{"formula": "Cu2BeO3", "sg": "I-4m2", "xc": "DFT-HSE06", "largest local moment [μ_B]": 0.70, "saturation magnetization [T]": 0.00, "energy change from FM to the most stable non-FM ordering [meV per magnetic atom]": -10}
{"formula": "As (0001) surface", "sg": "No. 164", "xc": "r2SCAN+rVV10", "surface energy γ [J m⁻²]": 0.15}
{"formula": "Cs5KAsI3", "sg": "No. 129", "xc": "DFT-r2SCAN", "magnetic moment [Bohr magnetons per atom]": 0.00}
{"formula": "Cs8AuTl3In5Ga3", "sg": "No. 148", "xc": "r2SCAN+rVV10", "shear modulus of elasticity [GPa]": 8, "Young modulus [GPa]": 21}
{"formula": "MgCd2As2", "sg": "No. 164", "xc": "r2SCAN+rVV10", "formation enthalpy [eV per atom]": -0.34}
{"formula": "Mo2O2BrCl5", "sg": "No. 7", "xc": "r2SCAN+U+rVV10", "theoretical density [g/cm³]": 3.50, "energy above the convex hull of competing phases [meV atom⁻¹]": 20}
{"formula": "FeGa2Sn", "sg": "No. 62", "xc": "DFT-r2SCAN", "largest local moment [μ_B]": 2.03, "saturation magnetization [T]": 0.29, "magnitude of the spin polarization at the Fermi level [%]": 34, "energy change from FM to the most stable non-FM ordering [meV per magnetic atom]": 5}
{"formula": "LuNiO2", "sg": "No. 193", "xc": "r2SCAN+U", "theoretical density [g/cm³]": 7.69, "energy above the convex hull of competing phases [meV atom⁻¹]": 319}
{"formula": "CaVSiO5", "sg": "No. 14", "xc": "DFT-HSE06", "calculated Eg^dir [eV]": 2.79}
{"formula": "SrSc2TiS6", "sg": "No. 14", "xc": "DFT-r2SCAN", "calculated Eg^dir [eV]": 1.27}
{"formula": "Ti2SiAs", "sg": "No. 63", "xc": "DFT-r2SCAN", "theoretical density [g/cm³]": 5.19, "energy above the convex hull of competing phases [meV atom⁻¹]": 51, "cohesion energy [eV per atom]": 5.10, "N(EF) [per eV per atom]": 0.49}
{"formula": "Rh3V2O10", "sg": "No. 14", "xc": "DFT-r2SCAN", "formation enthalpy [eV per atom]": -1.60}